Calculated properties

Q: What does rev-vdW-DF2//r2SCAN+rVV10 give for the reaction Hf(dmae)2* + F* + Hdmae(g) → Hf(dmae)3* + HF(g) (dmae = 2-dimethylaminoethoxide) at a top Hf atom (originally bonded to 6 F; already out on the surface, 6.3 Å from its lattice site) on fluorinated monoclinic HfO2(-111) surface at a F coverage of 18.3 nm⁻² (surface: rebuilt, cell area: 1.31 nm²) (remark: not checked against measurements; crowded by its periodic images; includes a rearrangement of the surface; the surface has many rebuilt forms, and lower ones may exist; the surface is metastable, as it has a lower form)?
A: The ΔE_rxn for the ligand-uptake step is 0.26 eV.

Task: estimate the RPBE on rescaled rev-vdW-DF2 geometries result for Nb substituting for one Ti atom 4.6 Å beneath the Si/Ti-terminated (131) surface of C54 TiSi2 (a < b < c setting) (remark: the same calculation in rev-vdW-DF2 missed its lab check on pure metals).
Answer: substitution energy of Nb for Ti relative to bulk Nb and bulk Ti -0.07 eV

Q: What does rev-vdW-DF2 give for HCHO adsorbed on the Al/Cu-terminated (101) surface of θ-CuAl2 (remark: this method missed its lab check)?
A: The adsorption energy E_ads (negative = bound) is -1.60 eV and the formation energy referenced to gas-phase CH4, H2O and H2 is 0.74 eV.

Q: What does r²SCAN give for a complex of titanium replacing hafnium and silicon replacing hafnium in HfO2 in Pca21 (charge -1, C1 symmetry, atom: the defect's Si, with 6 O as neighbours)?
A: The Einstein frequency along the stiffest axis (all other atoms fixed) is 516 1/cm, the ν̃_E (intermediate-stiffness axis, all other atoms fixed) is 413 1/cm, the lowest principal Einstein frequency of the atom with the rest of the lattice held fixed is 385 1/cm and the Einstein wavenumber ν̃_E in the stiffest direction with the remaining atoms held fixed (supercell of 96 sites, one k-point) is 522 1/cm.

Task: estimate the r2SCAN+rVV10 result for tantalum replacing aluminum in Al4Sb3As in P-43m (ordered phase of the alloy).
Answer: Bader charge on Ta for defect charge state q = +2 1.30 e, Bader charge on Ta for defect charge state q = +1 1.21 e and Bader charge on Ta for defect charge state q = 0 1.08 e

Task: estimate the PBEsol on r2SCAN+rVV10 geometries result for a shorted capacitor of polar (Pca21) HfO2 (001) between Hf-ended HfN(111) electrodes (8 cation planes thick, rock-salt HfN strained to fit the film, abrupt single-domain model, polarization counted from cubic fluorite) (remark: the same calculation in HSE06 missed its lab check; the electrode is strained by up to 5.8%).
Answer: Schottky barrier for electrons ΦBn (P away from the contact) 0.92 eV, electron Schottky barrier height with polarization pointing toward the interface 1.63 eV, depth of the valence-band maximum below the electrode Fermi level (P away from the interface) 3.50 eV and hole SBH at the interface on the head side of the polarization vector 2.79 eV

Q: What does r2SCAN+rVV10 give for pyridine adsorbed on bare Cu(110) (coverage 0.93 per nm², intact) (remark: this method missed its lab check)?
A: The adsorption energy (negative if bound) is -1.40 eV.

Task: estimate the r2SCAN+rVV10 result for a C atom (in C10H10O3Sc; bonded to H and 2 C; C-C 1.35 to 1.47 Å) of the adsorbed product of the step O-Sc(C5H5)2* + O3 → O-Sc(C5H5)(C5H5O3)* (earlier: ScCp3 binds at O-H and loses Cp as CpH) on α-cristobalite SiO2(101) with 4.9 Q³ silanols/nm² (adsorbed at an areal density of 0.61/nm²) (remark: the product may have lower forms).
Answer: internuclear distance of the carbon-hydrogen bond 1.08 Å and vertical distance above the highest heavy atom of the adsorbate-free surface 3.2 Å

Q: What does ωB97X-D3(BJ) give for the reactant complex of the gas-phase ligand exchange TaHCl4 + BH3 → TaH2Cl3 + BH2Cl (singlet)?
A: The entropy difference ΔS vs. free reactants (298 K, 1 bar) is -171.2 J/(mol K), the tantalum–boron interatomic distance for the additional bond joining the reactants is 2.23 Å, the Mayer bond index of the additional Ta–B bond joining the two reactants is 0.64, the tantalum–hydrogen interatomic distance for the additional bond joining the reactants is 2.03 Å, the Mayer bond index of the additional Ta–H bond joining the two reactants is 0.32 and the hydrogen–boron interatomic distance for the additional bond joining the reactants is 1.26 Å.

Q: What does ωB97M-V//ωB97X-D3(BJ) give for the W(CH3)4Cl2···Al(CH3)2Cl product complex formed by gas-phase ligand exchange between W(CH3)3Cl3 and Al(CH3)3 (multiplicity: singlet) (remark: not checked against measurements)?
A: The ΔH(298 K) relative to separated reactants is -144.3 kJ mol⁻¹.

Task: estimate the DD-r2SCAN result for chromium replacing gallium in CuAu-I ordered InGaAs2 (ordered alloy, ground-state structure in each charge state) (remark: not checked against measurements).
Answer: lowest eigenvalue of the elastic dipole tensor in charge state -1, with the Fermi level at the VBM (positive for lattice expansion) -1.2 eV, middle of the three eigenvalues of the elastic dipole P, charge state q = -1, Fermi level pinned at the VBM, P > 0 for expansion 2.1 eV and P_max(q = -1, EF = E_VBM), largest eigenvalue of the elastic dipole tensor (positive = expansion) 2.1 eV

Task: estimate the HSE06 ΔSCF result for a Si atom (bonded to 3 O at 1.60 to 1.97 Å and 1 Si at 2.39 Å; 0.9 Å from the defect's centre; 2.0 Å into the amorphous SiO2 from the interface at the N face (000-1) of GaN) at an O vacancy (charge 0; 2.7 Å into the amorphous SiO2 from the interface at the N face (000-1) of GaN) in a stack of slab of GaN with SiO2-covered polar faces (remark: atoms' shifts narrowly missed their lab check; one small model of the interface; the frozen core made Si's shifts 12% too large in test molecules).
Answer: ΔBE(Si 2p) vs. the interior mean of defect-free amorphous SiO2 -0.09 eV

Task: estimate the PBE0-D3(BJ)//ωB97X-D3(BJ) result for an intermediate of the gas-phase reaction RuCp2 + Si(OCH3)(OSiH3)3 → Ru(CH3O)Cp + Si(OSiH3)3(cyclo[CHCHCHCHCH]) (singlet, with both the old and the new bonds; second reactant: a molecular model of a methoxy group; surface modeled: silica) (remark: not checked against measurements).
Answer: ΔH(298 K) relative to separated reactants 204.5 kJ mol⁻¹

Task: estimate the optB88-vdW//rev-vdW-DF2 result for cyclo[CH(SiH3)CHCHCHCH]* → cyclo[CH(SiH2)CHCHCHCH]* + H* on the Ni/Si-terminated NiSi(010) surface (axes b < a < c) (remark: the same calculation in rev-vdW-DF2 missed its lab check).
Answer: activation energy from the adsorbed reactant 0.09 eV and energy of the activated complex relative to the reactant in the gas phase -2.37 eV

Task: estimate the B3LYP-D4/C-PCM result for the first transition state in the aqueous cleavage of the Si-O bond of Si(NH2)3-OSiH3 (a cluster model of silicon oxynitride) by two HF (3 further explicit waters, etchant at 1 mol/L, its parts already together, associative path; at this point: Si-F forms and H transfer).
Answer: r(Si–O_leaving) 1.622 Å, imaginary frequency (absolute value) 57 1/cm, r(Si–F, forming) 2.635 Å and angle between the incoming and leaving groups at the reaction center 79 degrees

Q: What does transition-state theory on r2SCAN+rVV10 give for the reaction Ga-O + H2 → Ga-H + H-O of one molecule with one Ga-O bond in amorphous Ga2O3 (at one 1.79 Å bond picked for a low transition state, with the attacked Ga bonded to 4 O, and the leaving O to 2 Ga at an angle of 103° to the bond) (remark: not checked against measurements; a learned potential made the glass; other bonds change too; the search is unsure in glasses with a metal; reducing the cations instead may be far more favourable; includes a lasting rearrangement of the glass; no tunnelling or back reaction)?
A: The common logarithm of the rate per bond in s⁻¹ at sorption equilibrium with 1 bar of gas at 400 °C is 3.2 and the common logarithm of the rate per bond in s⁻¹ at sorption equilibrium with 1 bar of gas at 900 °C is 4.6.